Simulation summary

trigonal CaScCu₂Al₂ (space group P3̄m1, #164) | HSE12 (remark: without LO-TO splitting) | highest-frequency Γ mode without LO–TO splitting: 320 cm-1
rhombohedral KMg₂Cd₂As₃ (space group R3̄m, #166) | PBEsol | bulk modulus B0: 38 GPa
tetragonal gallium(III) phosphide (GaP) (space group I4mm, #107) | HSE06 | density of states N(E) averaged over approximately EF ± 0.2 eV: 0.290 states/eV per atom | ⟨vF⟩: 9.663 10⁵ m/s
Bi4O7 (space group P-1), +3% biaxial strain in the (100) plane | r²SCAN+D4 | orientationally averaged electronic relative permittivity εr,∞: 5.938 | orientationally averaged refractive index in the long-wavelength limit: 2.437